Calculated properties

r²SCAN + spin-orbit coupling predicts that electrons in Mg5BaSb4 (space group P-3m1) (remark: The undoped crystal's own electrons and holes change the coefficient by 10 μV/K or more up to 10¹⁸ per cm³ at 600 K and up to 10¹⁹ at 900 K, and the second set's often at heavier doping and lower temperature too. Those values hang on the gap, and on giving electrons and holes the same relaxation time. r2SCAN usually makes a gap too narrow. HSE06 gives these bands a gap of 0.65 eV) has a Seebeck coefficient at 600 K and a carrier concentration of 1e+18 cm⁻³ of -558 μV K⁻¹, a Seebeck coefficient at 600 K and a carrier concentration of 1e+19 cm⁻³ of -377 μV K⁻¹, a Seebeck coefficient at 600 K and a carrier concentration of 1e+20 cm⁻³ of -189 μV K⁻¹ and a Seebeck coefficient at 600 K and a carrier concentration of 1e+21 cm⁻³ of -57 μV K⁻¹.

r²SCAN + spin-orbit coupling gives holes in BeCdTe2 (space group I-42d) a Seebeck coefficient at 600 K and a carrier concentration of 1e+18 cm⁻³ of 558 μV K⁻¹, a Seebeck coefficient at 600 K and a carrier concentration of 1e+19 cm⁻³ of 361 μV K⁻¹, a Seebeck coefficient at 600 K and a carrier concentration of 1e+20 cm⁻³ of 179 μV K⁻¹ and a Seebeck coefficient at 600 K and a carrier concentration of 1e+21 cm⁻³ of 63 μV K⁻¹.